Computed values

| Crystal | Space group | Case | Functional | Remark | Result |
|---|---|---|---|---|---|
| Y3VO6 | R-3 | - | r²SCAN+U | - | ρ 5.05 g/cm3; formation energy with respect to competing phases 22 meV atom⁻¹ |
| Mn13Si2 | P-1 | - | r2SCAN | - | E_f -0.1 eV atom⁻¹ |
| Gd5Si3 | P63/mcm | - | r2SCAN | - | shear modulus μ 45 GPa; elastic modulus (E) 110 GPa |
| Rb2CdZnH2Te2 | Pmc21 | neutral V_Zn defect | r²SCAN+rVV10 | - | change in net spin moment caused by a single vacancy 0.00 μ_B |
| Ca2NiSi3 | Pmmn | - | PBEsol | - | net magnetic moment μ 0.0 μB per atom |
| LiBa3SbO6 | R-3c | - | r2SCAN | - | net magnetic moment μ 0.0 μB per atom |
| PtCu2Be8Zn | R3m | (10-11) slab | r2SCAN | - | E_surf 2.1 J m-2 |
| SrHfN2 | P63/mmc | - | r2SCAN | - | computed band-gap energy 0.9 eV |
| ZnBeSiO4 | I-4 | (112) surface | r2SCAN | - | E_surf 1.4 J m-2 |
| Zr4RhIn | P4/mmm | - | r2SCAN | - | E_f -0.4 eV atom⁻¹ |
| AuScS2 | R-3m | H_i defect | r²SCAN, against HSE06's band edges | - | position of the defect's donor level below E_CBM 1.12 eV; acceptor CTL w.r.t. VBM 1.60 eV; depth ΔE of the deepest defect level from the closer of Ec and Ev 1.03 eV; E_f(H_i⁺, EF = E_VBM) 0.73 eV |
| Ba2SrBeO4 | P-3c1 | - | HSE06 | - | computed smallest valence-to-conduction band separation at the same k-point 4.45 eV |
| Ag2In2Te3S | C2 | - | DD-RSH-CAM with spin-orbit coupling | - | computed DD-RSH-CAM minimum direct gap minus fundamental gap 0.00 eV |
| Ca8Mn15SiBP15 | P1 | (1 1 -1) slab | r2SCAN | may be polar | E_surf 1.1 J m-2 |
| NaTaTe2 | P21/m | (10-3) surface | r²SCAN+rVV10 | - | E_surf 0.5 J m-2 |
| Ba2Ca6Rh | Fm-3m | - | r²SCAN+rVV10 | - | incompressibility 15 GPa |
| MnPd5Cd2 | C2/m | (0 0 1) slab | RPBE | - | E_ads(H) from RPBE -0.22 eV |
| La3VO7 | P63 | - | r2SCAN | - | E_f -3.4 eV atom⁻¹ |
| ZnRuF7 | Imma | - | r2SCAN | - | E_f -2.2 eV atom⁻¹ |
| GaAl5P6 | P31m | (21-30) surface | r²SCAN+rVV10 | - | E_surf 1.1 J m-2 |
| Zr2NbCTe | Cmcm | - | PBEsol | - | E_f -0.7 eV atom⁻¹ |
| HfTiNbSnB5 | P-6m2 | - | r2SCAN | - | incompressibility 196 GPa |
| La3Cu3Bi4 | I-43d | - | r²SCAN+rVV10 | - | ρ 9.52 g/cm3; formation energy with respect to competing phases 8 meV atom⁻¹; cohesive energy 4.31 eV atom⁻¹ |
| O3-NiO2 | - | - | r²SCAN+U+rVV10 | - | volume 10 Å³ per atom |
| MgCdBe2Te4 | Pc | carriers: holes | HSE06 with spin-orbit coupling where it matters, averaged at 300 K, over all directions | - | ⟨mh*⟩ (HSE06) 0.56 m0 |
| Mn3Al4Si3 | P4/nmm | - | r²SCAN, with faces that a learned potential relaxed and DFT didn't | - | formation energy of a 5 nm nanoparticle from MLIP-relaxed slabs (no DFT relaxation) -0.064 eV atom⁻¹ |
| hexagonal Ho(OH)3 | - | - | r2SCAN | - | E_f -2.1 eV atom⁻¹ |
| TiRe2 | I4/mmm | - | r2SCAN | - | volume 15 Å³ per atom |
| ReRu2Ir | Cmcm | (110) surface | r2SCAN | - | WF 4.9 eV |
| KSc2O2N | P-3m1 | (0001) slab | r²SCAN+rVV10 | may be polar | E_surf 2.4 J m-2 |
| HfTa2N3 | P3112 | - | r2SCAN | - | ρ 14.71 g/cm3; formation energy with respect to competing phases 261 meV atom⁻¹; cohesive energy 7.39 eV atom⁻¹; N(EF) 0.33 per eV per atom |
| Zr2AlSi3 | Amm2 | (0 0 1) slab | the study of adsorption in HSE06 (starting from r²SCAN's structures) | on one of two sides that nearly tie | Ead of H using HSE06 0.03 eV |